Computed values

Crystal, Symmetry, Functional, Result
BaAg2BS4, "I-42m, #121", r2SCAN meta-GGA, interband ε2 at 0.5 eV 17; interband ε2 at 0.75 eV 15; interband ε2 at 1 eV 5.1; interband ε2 at 1.25 eV 2.6; interband ε2 at 1.5 eV 2.5; interband ε2 at 2 eV 1.3
Ti4Ge3Si, "P21/m, #11", r2SCAN meta-GGA, Si 3p electron count per atom (filled states) 3.0; EF-referenced center of mass of the occupied Si 3p partial DOS -3.87 eV
CaLaAg4, "Imm2, #44", r2SCAN meta-GGA, electronic density of states at the Fermi level N(EF) 0.57 per eV per atom
Cs2ReI5Br, "I4mm, #107", r2SCAN+rVV10, atomic volume 40 A^3/atom